{"formula": "bare Ru(0001)", "case": "1,3-diisopropylimidazol-2-ylidene adsorbed, 1.01 nm² cell", "xc": "r2SCAN+rVV10", "remark": "crowded by its periodic images", "molecular adsorption energy (negative if bound) [eV]": -3.28}
{"formula": "pair of neutral Ge and Sr atoms in vacuum", "case": "lowest-lying state found, measured from the free-atom dissociation limit", "xc": "scalar-relativistic Hartree-Fock", "remark": "not checked against measurements", "interaction energy (0.3 Å apart) [eV]": 7851.0, "interaction energy (0.35 Å apart) [eV]": 5287.3, "interaction energy (0.4 Å apart) [eV]": 3693.5, "interaction energy (0.45 Å apart) [eV]": 2630.0, "interaction energy (0.5 Å apart) [eV]": 1935.4, "interaction energy (0.6 Å apart) [eV]": 1086.2}
{"formula": "clean Cu(111)", "case": "tricarbonyl(2,3-dimethylbutadiene)ruthenium adsorbed on a full inhibitor layer of pyridine (bound by pyridine → C5H4N* + ½ H2; 4.7 per nm²), at a gas pressure of 10 Pa, in a 1.48 nm² simulation cell", "xc": "transition-state theory on optB88-vdW//r2SCAN+rVV10", "remark": "not checked against measurements; with estimated vibrations", "log10 of the equilibrium fractional coverage by the intact molecule, ignoring reactions (250 °C)": -9.1}
{"formula": "amorphous HfO2 between TaN(001) electrodes with 4.8 more O per nm²", "case": "interstitial O (2.2 Å into the amorphous HfO2 from the electrode's outer plane; nearest its centre are O at 0.0 Å, Ta at 2.0 Å and Hf at 2.0 Å) in a stack", "xc": "PBEsol on r2SCAN geometries", "remark": "atoms' shifts narrowly missed their lab check; one small model of the interface; the stack has a lower, rebuilt form", "initial-state Ta 4f binding-energy shift caused by the defect (one atom 2.0 Å from the defect's centre) [eV]": 0.06, "initial-state Hf 4f binding-energy shift caused by the defect (one atom 2.0 Å from the defect's centre) [eV]": -0.50, "initial-state Hf 4f binding-energy shift caused by the defect (one atom 2.2 Å from the defect's centre) [eV]": 0.32, "initial-state O 1s binding-energy shift caused by the defect (one atom 2.3 Å from the defect's centre) [eV]": 0.23, "initial-state O 1s binding-energy shift caused by the defect (one atom 2.4 Å from the defect's centre) [eV]": -0.26, "initial-state O 1s binding-energy shift caused by the defect (mean over 2 atoms 2.5 Å from the defect's centre) [eV]": -0.26}
{"formula": "pair of neutral Cl and Ba atoms in vacuum", "case": "lowest-lying state found, measured from the free-atom dissociation limit", "xc": "scalar-relativistic MP2", "remark": "not checked against measurements", "interaction energy (0.9 Å apart) [eV]": 258.4, "interaction energy (1 Å apart) [eV]": 178.5, "interaction energy (1.1 Å apart) [eV]": 123.8, "interaction energy (1.2 Å apart) [eV]": 84.55, "interaction energy (1.3 Å apart) [eV]": 57.57, "interaction energy (1.4 Å apart) [eV]": 39.16}
{"formula": "amorphous In-Ga-Zn-O (In:Ga:Zn = 2:1:1)", "case": "In atom (bonded to 5 O; 2.64 Å from the defect) at an O vacancy (charge +2; the missing O was bonded to 4 In; nearest metals In at 2.1 Å, In at 2.2 Å, In at 2.6 Å, In at 2.9 Å and In at 3.5 Å)", "xc": "r²SCAN", "remark": "such values missed their lab check, which had only other elements; a learned potential made the glass", "quadrupole coupling C_Q of ¹¹⁵In [MHz]": -241, "field-gradient asymmetry η": 0.89}
{"formula": "Σ3 [1-10] (331)/(5 5 11) asymmetric tilt boundary in fcc aluminum", "xc": "r²SCAN", "remark": "this method missed its lab check", "grain boundary energy [J/m²]": 0.278, "excess volume per area [Å]": 0.20}
{"formula": "Ba-substituted Ruddlesden-Popper Sr3Ti2O7 (1 Ba on Sr sites per 2 f.u.)", "case": "stress-free, space group Cmmm, the ideal Ruddlesden-Popper cell's axes a ≤ b", "xc": "PBEsol on r2SCAN+rVV10 geometries", "remark": "not checked against measurements", "mean Born effective charge of Ti along a [e]": 7.07, "mean Born effective charge of Ti along b [e]": 7.07, "mean Born effective charge of Ti along c [e]": 5.78, "mean Born effective charge of O along a [e]": -3.08, "mean Born effective charge of O along b [e]": -3.08, "mean Born effective charge of O along c [e]": -2.82}
{"formula": "reaction Si(OH)F2-SiH3 + HF (Si-Si cleavage, aqueous, Si cluster model)", "case": "microsolvated by 3 extra waters, 1 mol/L etchant, associative route", "xc": "ωB97M-V/SMD//B3LYP-D4", "remark": "this method missed its lab check; the change with temperature is unreliable", "Gibbs energy barrier at 80 °C (largest rise from the reactants or any minimum reached first) [kJ/mol]": 105.9, "log10 of the Eyring rate per bond in s⁻¹ (80 °C, 1 mol/L of etchant)": -2.8}
{"formula": "gas-phase reaction TaF4(OiPr) → TaF4 + OiPr", "xc": "r2SCAN-D4//PBE0-D3(BJ)", "remark": "not checked against measurements", "bond dissociation enthalpy at 298 K [kJ/mol]": 439.3}
{"formula": "the gas-phase dissociative electron attachment e⁻ + VO(NH2)3 → V(NH2)3⁻ + O", "xc": "CCSD(T)//ωB97X-D3(BJ)", "remark": "not checked against measurements; a large triples correction", "thermochemical threshold energy at 0 K [eV]": 6.25}
{"formula": "Pd3Tl2S2", "sg": "R-3m", "xc": "r²SCAN", "lattice constant a (hexagonal axes) [Å]": 5.884, "lattice constant c (hexagonal axes) [Å]": 14.173}
{"formula": "gaseous ZrF2(OH)2⁻", "case": "doublet, anion of: difluorodihydroxozirconium", "xc": "ωB97X-D3(BJ)", "remark": "the ion is at best metastable", "Zr-F distance (center to ligand) [Å]": 1.992, "Zr-O distance (center to ligand) [Å]": 2.029, "F-Zr-F angle [degrees]": 94, "smallest F-Zr-O angle [degrees]": 95, "largest F-Zr-O angle [degrees]": 154, "O-Zr-O angle [degrees]": 94}
{"formula": "reactant complex of the gas-phase ligand exchange WH2Cp2 + AlCl3 → WH2CpCl + AlCpCl2", "case": "S = 0", "xc": "ωB97X-D3(BJ)", "Al-C distance (bond that the reaction forms) [Å]": 2.84, "Al-C Mayer bond order (bond that the reaction forms)": 0.06}
{"formula": "HfO2", "sg": "Pca21", "case": "fluorine substituting for oxygen (F(O)), O site surrounded by 3 Hf atoms averaging 2.10 Å away, m_tot(q = 0) = 1 μB, m_tot(q = -1) = 0 μB, q = 0 not in its ground-state configuration", "xc": "HSE06", "remark": "one charge is never the lowest (negative U)", "mass-weighted displacement ΔQ between the charge states (0/-1) [amu^½ Å]": 5.54, "largest displacement of an atom between the charge states (0/-1) [Å]": 0.45}
{"formula": "[Zn(NH3)2(OH)(H2O)2]⁺(aq)", "case": "triangular bipyramid, multiplicity 1", "xc": "ωB97M-V/SMD//B3LYP-D4 with no outer waters", "Wiberg bond order from Zn to ammonia": 0.18, "Wiberg bond order from Zn to hydroxide": 0.24, "lowest Wiberg bond order from Zn to water": 0.06, "highest Wiberg bond order from Zn to water": 0.07}
{"formula": "the gas-phase dissociation InMe(hfac) → InMe + hfac", "case": "hfac: hexafluoroacetylacetonato", "xc": "PBE0-D3(BJ)//ωB97X-D3(BJ)", "remark": "not checked against measurements", "bond dissociation energy at 0 K [eV]": 2.73}
{"formula": "gaseous CoMe(CO)3", "case": "name: tricarbonyl(methyl)cobalt", "xc": "binary-encounter-Bethe (BEB) theory on Hartree-Fock orbitals with an ωB97M-V threshold", "remark": "not checked against measurements; its ionization threshold is unsure; Hartree-Fock's electronic state may differ from DFT's; a ground state's spin is unsure", "total electron-impact ionization cross section at 50 eV [Å²]": 11.9, "total electron-impact ionization cross section at 70 eV [Å²]": 13.4, "total electron-impact ionization cross section at 100 eV [Å²]": 13.9, "total electron-impact ionization cross section at 200 eV [Å²]": 12.2, "total electron-impact ionization cross section at 500 eV [Å²]": 7.84, "total electron-impact ionization cross section at 1000 eV [Å²]": 4.96}
{"formula": "gas-phase reaction Zn(MeCp)2 → Zn(MeCp) + MeCp", "xc": "a collision-limit estimate on ωB97M-V//PBE0-D3(BJ)", "remark": "not checked against measurements", "log10 of an upper bound on the high-pressure rate constant in s⁻¹ (200 °C)": -6.8, "log10 of an upper bound on the high-pressure rate constant in s⁻¹ (300 °C)": -2.1, "log10 of an upper bound on the high-pressure rate constant in s⁻¹ (400 °C)": 1.2}
{"formula": "diamond cubic Si", "sg": "Fd-3m", "case": "vanadium in an interstitial position, charge +1, spin 2, about D2d symmetry, nucleus: V with 10 Si at 2.47 to 2.75 Å, part of the defect and with the most spin", "xc": "DD-PBE0 on HSE06 geometries", "remark": "transition-metal guests' couplings missed their lab check; the ground state is unsure; the orbital term is left out, and may be large", "isotropic ⁵¹V hyperfine coupling a [MHz]": -47.1, "axial ⁵¹V hyperfine coupling b (A∥ = a + 2b) [MHz]": -9.60}
{"formula": "Hf(NH)F4 adsorbed on Hf/N-terminated HfN(100)", "xc": "optB88-vdW//rev-vdW-DF2", "remark": "the same calculation in rev-vdW-DF2 missed its lab check; the program warned about an electronic state", "formation energy (against Hf(s), HF(g), NH3(g) and H2(g)) [eV]": -12.45}
{"formula": "aqueous Sn-O scission with HF as the etching species (Sn(OH)3-OSn(OH)3 cluster for SnO2)", "case": "no further explicit waters, etchant at 1 mol/L, a path on which the metal first binds the new group", "xc": "ωB97M-V/C-PCM//B3LYP-D4", "remark": "this method missed its lab check; the metal has fewer neighbors than in many solids, so may react far more easily than its film; the metal may hold too few waters; ωB97M-V's barriers on metals are below measured ones; forms with a further bridge, which can be much lower, were left out", "Gibbs energy barrier at 25 °C (largest rise from the reactants or any minimum reached first) [kJ/mol]": 66.5, "log10 of the Eyring rate per bond in s⁻¹ (25 °C, 1 mol/L of etchant)": 1.1}
{"formula": "reaction Rh(cod)* + O* → Rh(cyclo[CH2CH2CHCHCH2CHCHCH])* + OH* on Rh(111)", "case": "cod: 1,5-cyclooctadiene", "xc": "harmonic transition-state theory on rev-vdW-DF2", "remark": "this method missed its lab check on barriers", "log10 of the forward rate constant in s⁻¹ (200 °C, per site at unit coverages)": 0.7, "log10 of the forward rate constant in s⁻¹ (300 °C, per site at unit coverages)": 2.9, "log10 of the forward rate constant in s⁻¹ (400 °C, per site at unit coverages)": 4.4, "log10 of the backward rate constant in s⁻¹ (300 °C, per site at unit coverages)": 5.9}
{"formula": "gaseous Sn(OAc)⁻", "case": "rearranged, anion of: (acetato)tin", "xc": "ωB97M-V//ωB97X-D3(BJ)", "ground-state spin multiplicity": 3}
{"formula": "cyclo[CH(SiCl)CHCHCHCH] adsorbed on Si/Ti-terminated C54-TiSi2(131) (axes a < b < c)", "xc": "rev-vdW-DF2", "remark": "some starts fell apart, so it may be short-lived", "shortest bond from adsorbate Cl to surface Ti [Å]": 2.48, "shortest bond from adsorbate Si to surface Ti [Å]": 2.45, "shortest bond from adsorbate Si to surface Si [Å]": 2.50, "shortest bond from adsorbate C to surface Si [Å]": 1.98, "shortest bond from adsorbate C to surface Ti [Å]": 2.27, "Cl-Si bond length within the adsorbate [Å]": 2.30}
{"formula": "amorphous Si3N4 with 4.3 NH2 and 4.3 NH per nm²", "case": "reaction N-H* + SiH2(NEt2)2 → N-SiH(NEt2)2* + H2 (SiH2(NEt2)2 = bis(diethylamino)silane), 2.33 nm² cell, gas at 10 Pa", "xc": "transition-state theory on ωB97M-V//r2SCAN+rVV10", "remark": "r2SCAN+rVV10 missed its lab check on sticking probabilities; its edge-sharing tetrahedra may be unusually reactive; one patch of a glass that a learned potential made; the slab has a lower form; with estimated vibrations", "log10 of the rate constant of the reaction from the adsorbed state in s⁻¹ (250 °C)": -2.8}
{"formula": "substitutional S on Cu sites at the θ-CuAl2 (101)[010] symmetric tilt boundary", "case": "solute concentration per unit boundary area: 1.08 nm⁻²", "xc": "PBEsol + Landauer transport", "remark": "the same calculation in r2SCAN missed its lab check on pure metals' clean boundaries; a lower structure of the clean boundary exists; may not be converged", "specific resistance added to the clean boundary's [fΩ m²]": 0.107, "specific resistance [fΩ m²]": 0.744, "mean electron reflection probability [%]": 43.0, "Landauer conductance per area [×10¹⁵ S/m²]": 0.5773}
{"formula": "Ti2Pd3", "sg": "Cmcm", "case": "DFT structure at the r2SCAN level, a axis longest and c shortest", "xc": "PBEsol", "mean Fermi velocity [×10⁵ m/s]": 2.94}
{"formula": "pair of neutral S and Sc atoms in vacuum", "case": "lowest-lying state found, measured from the free-atom dissociation limit", "xc": "scalar-relativistic ωB97M-V", "remark": "not checked against measurements", "interaction energy (0.15 Å apart) [eV]": 11588.2, "interaction energy (0.2 Å apart) [eV]": 6648.3, "interaction energy (0.25 Å apart) [eV]": 4244.9, "interaction energy (0.3 Å apart) [eV]": 2888.9, "interaction energy (0.35 Å apart) [eV]": 1977.8, "interaction energy (0.4 Å apart) [eV]": 1396.4}
{"formula": "(101) surface of α-cristobalite SiO2 with a single-silanol density of 4.9 nm⁻²", "case": "etch step (*O)2SiF2 + HBr(g) → (*O)SiBrF2 + *OH (HBr breaking the Si-O back bond; once the site has reacted with 1 HF), A_cell = 1.63 nm²", "xc": "rev-vdW-DF2//r2SCAN+rVV10", "remark": "not checked against measurements", "adsorption energy before reaction (negative if bound) [eV]": -0.40, "reaction energy (from the separated reactants to the product) [eV]": 0.26, "reaction energy (from the separated reactants to the product, at the best site found) [eV]": 0.08}
{"formula": "initially bare CoSi2(111), ending in a Si-Co-Si trilayer, after adsorbing 12.8 F per nm²", "case": "removal of one surface atom as CoF3(g), 1.10 nm² cell", "xc": "r2SCAN+rVV10", "remark": "not checked against measurements; a rebuilt layer, which a real surface needn't reach; an upper bound", "removal energy (at the easiest site found, with any ligands taken from the surface) [eV]": 7.30}
{"formula": "H interstitial near the amorphous HfO2/amorphous InGaZn4O7 interface", "case": "amorphous InGaZn4O7 layer, 6.4 Å away from interface 2, bonded to 1 oxygen when the charge is +1 and to 1 gallium when it is -1", "xc": "HSE06", "remark": "one site in one model", "net spin moment (charge state -1) [μB]": 0.00, "length of the H atom's shortest bond, to Ga (charge state -1) [Å]": 1.601, "intrinsic atomic orbital (IAO) charge of the H atom (charge state -1) [e]": -0.23}